DFT results

Zr3RhZn2 (P4/mmm) | r2SCAN meta-GGA | main component Vzz of the EFG tensor at Rh -6.63 ×10²¹ V/m² | ηQ(Rh) 0.00 | main component Vzz of the EFG tensor at Zn 0.73 ×10²¹ V/m² | ηQ(Zn) 0.00 | magnitude of the Zn quadrupole coupling constant 2.16 MHz | max. NQR freq. (Zn) 0.647 MHz
Nd2Zr2O7 (Fd-3m) | r2SCAN meta-GGA | main component Vzz of the EFG tensor at Zr 13.2 ×10²¹ V/m² | ηQ(Zr) 0.00 | magnitude of the Zr quadrupole coupling constant 56.4 MHz | max. NQR freq. (Zr) 16.9 MHz
LaAuOSe (Cmme) | r2SCAN meta-GGA | main component Vzz of the EFG tensor at La 10.5 ×10²¹ V/m² | ηQ(La) 0.53 | magnitude of the La quadrupole coupling constant 52.4 MHz | max. NQR freq. (La) 10.9 MHz | main component Vzz of the EFG tensor at O 0.31 ×10²¹ V/m² | ηQ(O) 0.62
ZrNi12Al3 (P4/mmm) | r2SCAN meta-GGA | main component Vzz of the EFG tensor at Zr 0.59 ×10²¹ V/m² | ηQ(Zr) 0.00 | magnitude of the Zr quadrupole coupling constant 2.51 MHz | max. NQR freq. (Zr) 0.752 MHz
WRu5 (Amm2) | r2SCAN meta-GGA | main component Vzz of the EFG tensor at W 5.32 ×10²¹ V/m² | ηQ(W) 0.49
Cs3TlAu6S5 (P31m) | r²SCAN+rVV10 | main component Vzz of the EFG tensor at Cs 4.98 ×10²¹ V/m² | ηQ(Cs) 0.45 | magnitude of the Cs quadrupole coupling constant 0.413 MHz | max. NQR freq. (Cs) 0.087 MHz | main component Vzz of the EFG tensor at Tl -9.62 ×10²¹ V/m² | ηQ(Tl) 0.00
CH3ClN4O4 (P21/c) | r²SCAN+rVV10 | main component Vzz of the EFG tensor at C -2.86 ×10²¹ V/m² | ηQ(C) 0.72 | main component Vzz of the EFG tensor at Cl -0.42 ×10²¹ V/m² | ηQ(Cl) 0.83 | magnitude of the Cl quadrupole coupling constant 0.828 MHz | max. NQR freq. (Cl) 0.459 MHz
C7H7NO5U (P-1) | r²SCAN+rVV10 | main component Vzz of the EFG tensor at N -6.80 ×10²¹ V/m² | ηQ(N) 0.08 | magnitude of the N quadrupole coupling constant 3.36 MHz | max. NQR freq. (N) 2.59 MHz | main component Vzz of the EFG tensor at U 99.1 ×10²¹ V/m² | ηQ(U) 0.03